DFT results

With r²SCAN and HSE06, we obtain for CuMgF6 (space group R-3) a centre of the most intense infrared absorption band of 581 cm-1, an infrared intensity I_IR of the strongest IR-active phonon of 616 km/mol, a sum of IR intensities of 2000 km/mol and a highest polar LO phonon frequency of 643 cm-1.
With r²SCAN+rVV10 and r²SCAN, we obtain for Bi3InS6 (space group Cmc21) a centre of the most intense infrared absorption band of 166 cm-1, an infrared intensity I_IR of the strongest IR-active phonon of 1127 km/mol, a sum of IR intensities of 8396 km/mol and a highest polar LO phonon frequency of 348 cm-1.
With DFT (r2SCAN), we obtain for CeLi2N2 (space group P-3m1) a centre of the most intense infrared absorption band of 324 cm-1, an infrared intensity I_IR of the strongest IR-active phonon of 2992 km/mol, a sum of IR intensities of 6190 km/mol and a highest polar LO phonon frequency of 637 cm-1.
With r²SCAN+rVV10 and r²SCAN, we obtain for Nb2PS10 (space group P21212) a centre of the most intense infrared absorption band of 610 cm-1, an infrared intensity I_IR of the strongest IR-active phonon of 416 km/mol, a sum of IR intensities of 1520 km/mol and a highest polar LO phonon frequency of 624 cm-1.
With r²SCAN+rVV10 and r²SCAN, we obtain for CsMgBr3 (space group P63/mmc) a centre of the most intense infrared absorption band of 265 cm-1, an infrared intensity I_IR of the strongest IR-active phonon of 335 km/mol, a sum of IR intensities of 690 km/mol and a highest polar LO phonon frequency of 298 cm-1.
Calculations on Ag2BaGeS3Te (space group P1) with r²SCAN+rVV10 and r²SCAN yield a centre of the most intense infrared absorption band of 386 cm-1, an infrared intensity I_IR of the strongest IR-active phonon of 355 km/mol, a sum of IR intensities of 1916 km/mol and a highest polar LO phonon frequency of 404 cm-1.
Calculations on Ba2FeNbO6 (space group Fm-3m) with r²SCAN+U and HSE06 yield a centre of the most intense infrared absorption band of 165 cm-1, an infrared intensity I_IR of the strongest IR-active phonon of 9604 km/mol, a sum of IR intensities of 15405 km/mol and a highest polar LO phonon frequency of 692 cm-1.
Calculations on B2Bi2O7Zn (space group Pba2) with DFT (r2SCAN) yield a centre of the most intense infrared absorption band of 896 cm-1, an infrared intensity I_IR of the strongest IR-active phonon of 1185 km/mol, a sum of IR intensities of 11743 km/mol and a highest polar LO phonon frequency of 1421 cm-1.
Calculations on perovskite CrMn2O6Sb with r²SCAN+U and HSE06 yield a centre of the most intense infrared absorption band of 619 cm-1, an infrared intensity I_IR of the strongest IR-active phonon of 1034 km/mol, a sum of IR intensities of 7946 km/mol and a highest polar LO phonon frequency of 757 cm-1.
Calculations on F6SnZr (space group P2/c) with r²SCAN+rVV10 and r²SCAN yield a centre of the most intense infrared absorption band of 397 cm-1, an infrared intensity I_IR of the strongest IR-active phonon of 742 km/mol, a sum of IR intensities of 3787 km/mol and a highest polar LO phonon frequency of 590 cm-1.
With DFT (r2SCAN), we obtain for Ba2Nb2TeO10 (space group Pbca) a centre of the most intense infrared absorption band of 484 cm-1, an infrared intensity I_IR of the strongest IR-active phonon of 1567 km/mol, a sum of IR intensities of 13930 km/mol and a highest polar LO phonon frequency of 886 cm-1.
Calculations on BaAlF5 (space group P212121) with DFT (r2SCAN) yield a centre of the most intense infrared absorption band of 547 cm-1, an infrared intensity I_IR of the strongest IR-active phonon of 300 km/mol, a sum of IR intensities of 2035 km/mol and a highest polar LO phonon frequency of 734 cm-1.
Calculations on calcite-type BFeO3 with r²SCAN+U and HSE06 yield a centre of the most intense infrared absorption band of 1210 cm-1, an infrared intensity I_IR of the strongest IR-active phonon of 3126 km/mol, a sum of IR intensities of 5613 km/mol and a highest polar LO phonon frequency of 1377 cm-1.
Calculations on Ca3BiAs (space group Pmmn) with r²SCAN+rVV10 and r²SCAN yield a centre of the most intense infrared absorption band of 178 cm-1, an infrared intensity I_IR of the strongest IR-active phonon of 454 km/mol, a sum of IR intensities of 1604 km/mol and a highest polar LO phonon frequency of 256 cm-1.
With DFT (r2SCAN), we obtain for N2SrTi (space group P4/nmm) a centre of the most intense infrared absorption band of 424 cm-1, an infrared intensity I_IR of the strongest IR-active phonon of 4877 km/mol, a sum of IR intensities of 7239 km/mol and a highest polar LO phonon frequency of 848 cm-1.
Calculations on BaO12Sc2Se4 (space group P-1) with DFT (r2SCAN) yield a centre of the most intense infrared absorption band of 701 cm-1, an infrared intensity I_IR of the strongest IR-active phonon of 2269 km/mol, a sum of IR intensities of 14863 km/mol and a highest polar LO phonon frequency of 881 cm-1.
With r²SCAN+rVV10 and r²SCAN, we obtain for Br13Cd3Cs7 (space group I4/mcm) a centre of the most intense infrared absorption band of 73 cm-1, an infrared intensity I_IR of the strongest IR-active phonon of 191 km/mol, a sum of IR intensities of 1350 km/mol and a highest polar LO phonon frequency of 215 cm-1.
With r²SCAN+U and HSE06, we obtain for F6MgO2V2 (space group P1) a centre of the most intense infrared absorption band of 857 cm-1, an infrared intensity I_IR of the strongest IR-active phonon of 1159 km/mol, a sum of IR intensities of 5502 km/mol and a highest polar LO phonon frequency of 963 cm-1.
Calculations on Sm3TaO7 (space group C2221) with DFT (r2SCAN) yield a centre of the most intense infrared absorption band of 289 cm-1, an infrared intensity I_IR of the strongest IR-active phonon of 1522 km/mol, a sum of IR intensities of 12143 km/mol and a highest polar LO phonon frequency of 862 cm-1.
With DFT (r2SCAN), we obtain for SrCa2SbN (space group P4/mmm) a centre of the most intense infrared absorption band of 277 cm-1, an infrared intensity I_IR of the strongest IR-active phonon of 2761 km/mol, a sum of IR intensities of 4986 km/mol and a highest polar LO phonon frequency of 418 cm-1.
Calculations on Ca2O8P2Pd (space group C2/m) with DFT (r2SCAN) yield a centre of the most intense infrared absorption band of 908 cm-1, an infrared intensity I_IR of the strongest IR-active phonon of 2550 km/mol, a sum of IR intensities of 8170 km/mol and a highest polar LO phonon frequency of 1180 cm-1.
Calculations on K2GeF6 (space group P63mc) with DFT (r2SCAN) yield a centre of the most intense infrared absorption band of 591 cm-1, an infrared intensity I_IR of the strongest IR-active phonon of 540 km/mol, a sum of IR intensities of 1575 km/mol and a highest polar LO phonon frequency of 641 cm-1.
Calculations on PtS2 (space group P63mc) with r²SCAN+rVV10 and r²SCAN yield a centre of the most intense infrared absorption band of 315 cm-1, an infrared intensity I_IR of the strongest IR-active phonon of 305 km/mol, a sum of IR intensities of 336 km/mol and a highest polar LO phonon frequency of 346 cm-1.
Calculations on Bi10Mo3O24 (space group C2) with DFT (r2SCAN) yield a centre of the most intense infrared absorption band of 832 cm-1, an infrared intensity I_IR of the strongest IR-active phonon of 3110 km/mol, a sum of IR intensities of 39201 km/mol and a highest polar LO phonon frequency of 906 cm-1.
With r²SCAN+U and HSE06, we obtain for CrO5Sb (space group C2/c) a centre of the most intense infrared absorption band of 804 cm-1, an infrared intensity I_IR of the strongest IR-active phonon of 1766 km/mol, a sum of IR intensities of 7519 km/mol and a highest polar LO phonon frequency of 973 cm-1.
Calculations on Cs2AgTaS4 (space group Fddd) with r²SCAN+rVV10 and r²SCAN yield a centre of the most intense infrared absorption band of 397 cm-1, an infrared intensity I_IR of the strongest IR-active phonon of 384 km/mol, a sum of IR intensities of 1089 km/mol and a highest polar LO phonon frequency of 421 cm-1.
With DFT (r2SCAN), we obtain for Li2O7Ti3 (space group P21/m) a centre of the most intense infrared absorption band of 459 cm-1, an infrared intensity I_IR of the strongest IR-active phonon of 4603 km/mol, a sum of IR intensities of 16665 km/mol and a highest polar LO phonon frequency of 968 cm-1.
With DFT (r2SCAN), we obtain for GaAl3P4 (space group P-43m) a centre of the most intense infrared absorption band of 439 cm-1, an infrared intensity I_IR of the strongest IR-active phonon of 3308 km/mol, a sum of IR intensities of 3703 km/mol and a highest polar LO phonon frequency of 488 cm-1.
Calculations on perovskite KCoF3 (space group Pm-3m) with r²SCAN+U and HSE06 yield a centre of the most intense infrared absorption band of 443 cm-1, an infrared intensity I_IR of the strongest IR-active phonon of 573 km/mol, a sum of IR intensities of 1050 km/mol and a highest polar LO phonon frequency of 527 cm-1.
Calculations on Ca3O12Si3V2 (space group P-1) with r²SCAN+U and PBEsol+U yield a centre of the most intense infrared absorption band of 805 cm-1, an infrared intensity I_IR of the strongest IR-active phonon of 1645 km/mol, a sum of IR intensities of 17036 km/mol and a highest polar LO phonon frequency of 979 cm-1.
With r²SCAN+rVV10 and r²SCAN, we obtain for MgSe7Y4 (space group Cm) a centre of the most intense infrared absorption band of 164 cm-1, an infrared intensity I_IR of the strongest IR-active phonon of 697 km/mol, a sum of IR intensities of 4627 km/mol and a highest polar LO phonon frequency of 275 cm-1.
Calculations on CdMgSSe (space group R3m) with r²SCAN+rVV10 and r²SCAN yield a centre of the most intense infrared absorption band of 313 cm-1, an infrared intensity I_IR of the strongest IR-active phonon of 514 km/mol, a sum of IR intensities of 1111 km/mol and a highest polar LO phonon frequency of 356 cm-1.